According to r²SCAN, Ga2IrO6 in Pnnm has a crystallographic density Dx of 7.36 g/cc, a ΔE vs. competing phases of 125 meV atom⁻¹, a cohesive energy Ec of 4.68 eV/atom and an electronic density of states at the Fermi level N(EF) of 0.37 per eV per atom.

At the r²SCAN level, Ta2V3B6 in Cmmm shows a crystallographic density Dx of 9.18 g/cc, a ΔE vs. competing phases of 51 meV atom⁻¹, a cohesive energy Ec of 6.93 eV/atom and an electronic density of states at the Fermi level N(EF) of 0.33 per eV per atom.

At the r²SCAN level, 2H-BaCoO3 in P63/mmc shows a crystallographic density Dx of 6.22 g/cc, a ΔE vs. competing phases of -61 meV atom⁻¹, a cohesive energy Ec of 5.11 eV/atom and an electronic density of states at the Fermi level N(EF) of 0.50 per eV per atom. Experiment gives it a density of 6.1 g/cm³ (BaNiO3 type).

According to r²SCAN, Al2O4Sr in P21 has a crystallographic density Dx of 3.56 g/cc, a ΔE vs. competing phases of -7 meV atom⁻¹ and a cohesive energy Ec of 6.23 eV/atom.